Calculated properties

[r2SCAN] C (Fd-3m), S on C's site next to interstitial C, charge +2 (remark: such values missed their lab check; one k-point can split like atoms by about 0.3 eV): initial-state ΔBE(C 1s) vs. defect-free crystal (single atom at r = 2.2 Å from defect center) = 1.79 eV, initial-state C 1s ΔBE referenced to the defect-free host (1 atom, distance to defect center 2.3 Å, algebraic minimum over 2 nonequivalent sites at that distance) = 1.38 eV, initial-state C 1s core-level shift (CLS, binding-energy scale) from pristine bulk for one atom in the shell 2.3 Å from the defect center, higher in value of the shell's 2 site classes = 2.01 eV, initial-state ΔBE(C 1s) vs. defect-free crystal (single atom at r = 2.4 Å from defect center) = 2.01 eV, initial-state C 1s ΔBE referenced to the defect-free host (1 atom, distance to defect center 2.5 Å, algebraic minimum over 2 nonequivalent sites at that distance) = 1.60 eV, initial-state C 1s core-level shift (CLS, binding-energy scale) from pristine bulk for one atom in the shell 2.5 Å from the defect center, higher in value of the shell's 2 site classes = 1.72 eV
[r2SCAN] 4H-silicon carbide, boron-beryllium pair (B_Si–Be_Si), 4H polytype, -1 charge state, Si site with 4 C neighbors at 1.89–1.90 Å (remark: such values missed their lab check): initial-state ΔBE(C 1s) vs. defect-free crystal (single atom at r = 3.2 Å from defect center) = -1.02 eV, initial-state ΔBE(Si 2p) vs. defect-free crystal (single atom at r = 3.2 Å from defect center) = -0.53 eV, initial-state ΔBE(Si 2p) vs. defect-free crystal (single atom at r = 3.3 Å from defect center) = -0.52 eV, initial-state ΔBE(Si 2p) vs. defect-free crystal (single atom at r = 3.4 Å from defect center) = -0.45 eV, initial-state ΔBE(C 1s) vs. defect-free crystal (single atom at r = 3.4 Å from defect center) = 0.39 eV, initial-state ΔBE(Si 2p) vs. defect-free crystal (single atom at r = 3.8 Å from defect center) = -0.41 eV